Simulation summary

| Formula | Symmetry | System | Method | Remark | Result |
|---|---|---|---|---|---|
| 4H-SiC | - | vanadium at the Si position next to Mg at the Si position, 4H polytype, charge 0, spin 1/2, on the hexagonal site of Si and the quasi-cubic site of Si, about C1 symmetry, nucleus: C with 3 Si at 1.85 to 1.86 Å and 1 Mg at 2.16 Å, with the most spin | r²SCAN on HSE06 geometries | in a test radical the isotropic part was over 25% off the all-electron value | A_iso(¹³C) 62.6 MHz; axial component b of the carbon-13 hyperfine tensor (A∥ = a + 2b) 41.5 MHz |
| AlN | - | N–Ga complex (N(i)–Ga(Al)), charge -3, atom: N with 5 Al at 1.77 to 2.03 Å, part of the defect | r2SCAN | - | net Bader charge on N in the ground state -2.39 e; change in N Bader charge relative to the perfect crystal 0.02 e |
| HfZrO4 | Pc | vacancy–Ta complex (V(O)–Ta(Hf)), polar orthorhombic phase, Hf and Zr in alternate (001) planes, charge -2, spin 1/2, on the O site with 1 Hf and 2 Zr at a mean 2.11 Å, about C1 symmetry, nucleus: O with 1 Hf at 2.05 Å, 1 Ta at 2.12 Å and 1 Zr at 2.15 Å, 2.12 Å from the atom with the most spin | r²SCAN on HSE06 geometries | the sign means little, as η is near 1 | ¹⁷O quadrupolar coupling constant CQ -1.94 MHz |
| (101)-oriented alpha-cristobalite SiO2 with a silanol number of 4.9 OH/nm2 (all single silanols) | - | reaction O-GeF3* + H2O → O-GeF2(OH)* + HF (co-reactant's ligand exchange; following O-H* + GeF4 → O-GeF3* + HF; the grafted Ge is bonded to one O of the surface), calculated in a cell of 1.63 square nanometers | transition-state theory on HSE06-D3(BJ)//r²SCAN+rVV10 with a CCSD(T) cluster correction | r2SCAN+rVV10 missed its lab check on barriers; a higher saddle may lie on the way; the products lie above the transition state | decadic logarithm of the rate of passage over the barrier (s⁻¹ per empty site) starting from gas at 1 Torr and 100 °C 2.2; decadic logarithm of the rate of passage over the barrier (s⁻¹ per empty site) starting from gas at 1 Torr and 200 °C 1.7; decadic logarithm of the rate of passage over the barrier (s⁻¹ per empty site) starting from gas at 1 Torr and 300 °C 1.4; decadic logarithm of the rate of passage over the barrier (s⁻¹ per empty site) starting from gas at 1 Torr and 400 °C 1.2; base-10 log of the elementary-step rate constant, in s⁻¹, from the adsorbed initial state at 100 °C 6.7; base-10 log of the elementary-step rate constant, in s⁻¹, from the adsorbed initial state at 200 °C 7.8 |
| the reaction HCOOH* → HCO* + OH* on Ru(10-15) precovered with 1.8 PhEt per nm² | - | 1.69 nm² cell, PhEt: ethylbenzene | RPBE//rev-vdW-DF2 | an adsorbed state may be short-lived | energy barrier for the surface reaction from the adsorbed initial state 0.55 eV |
| W | Im-3m | ordered alloy with Sn on 1 of 16 W sites, neutral W15Sn cell of symmetry Pm-3m | r2SCAN | - | mean a-axis lattice parameter in terms of the host cell 3.181 angstrom |
| one nitrogen atom introduced into the amorphous Ta50N32O18 structure | - | in one cell, at the highest saddle of the easiest endless path, with nearby atoms Ta 1.98, Ta 2.03, Ta 2.08, Ta 2.13 Å away | r2SCAN | a learned potential made the glass; no mode is imaginary here, as the unstable one also moves the host | nitrogen vibrational wavenumber in the fixed host (lowest of three modes) 113 cm-1; N local vibrational mode (LVM) frequency (middle of three, fixed host) 607 cm-1; N vibrational frequency (frozen host, highest of three modes) 763 cm-1 |
| reaction MoH(NH3)Cp2* → Mo(NH3)Cp2* + H* on Mo/N-terminated β-Mo2N(001) | - | - | harmonic transition-state theory on r²SCAN+rVV10//rev-vdW-DF2 | the same calculation in rev-vdW-DF2 missed its lab check on barriers; an adsorbate's ring lies on the surface, and has nearly left its metal | log₁₀ of the forward rate constant kf (s⁻¹) at 200 °C 11.1; log₁₀ of the forward rate constant kf (s⁻¹) at 300 °C 11.5; log₁₀ of the forward rate constant kf (s⁻¹) at 400 °C 11.8; log10 of the reverse rate constant in s⁻¹ at 300 °C, per site at unit coverages 11.0 |
| amorphous phase of In-Ga-Zn-O with 2:1:3 cation stoichiometry | - | Zn atom (bonded to 3 O; 3.95 Å from the defect) at an O vacancy with one H 2.2 Å away (charge -1; as H on metal; the missing O was bonded to 1 Ga and 2 Zn; the metals nearest to the vacant site are In at 1.6 Å, In at 1.8 Å, Ga at 2.5 Å, Zn at 2.6 Å and Zn at 3.2 Å) | LAK on r²SCAN geometries | such values missed their lab check; a learned potential made the glass; the structure isn't a minimum in HSE06; metals trap two of the electrons, and in HSE06 such forms are almost never as stable as charge +1; includes a lasting rearrangement of the glass | ⁶⁷Zn NMR quadrupolar coupling parameter C_Q 51.7 MHz |
| fcc aluminum Σ9 (221)[1-10] symmetric tilt grain boundary | - | 0 K tensile test along the GB normal without lateral cell relaxation, 450 eV cutoff, 80-site bicrystal with a minimum width of 5.6 Å and a boundary every 14 Å | r2SCAN | - | σ̄_lat at peak normal stress, tension positive 8.5 GPa; shear component of the traction on the boundary plane at the maximum normal stress 0.0 GPa |
| rutile GeO2 | P42/mnm | Y at the Ge position, charge 0, spin 1/2, about Cs symmetry, nucleus: Y with 8 O at 2.05 to 3.02 Å, part of the defect, 2.3 Å from the atom with the most spin | PBEsol on HSE06 geometries | the isotropic part lacks core polarization | isotropic HFCC of ⁸⁹Y 2.64 MHz; A_dip(⁸⁹Y) (A∥ = A_iso + 2A_dip) 0.09 MHz |
| ion-pair production in the gas phase (e + Fe(CO)4(PF3) → CO⁺ + Fe(CO)3(PF3)⁻ + e) | - | - | r²SCAN-D4//ωB97X-D3(BJ) | not checked against measurements; the double hybrid and the other functionals disagree | 0 K thermochemical threshold energy 13.02 eV |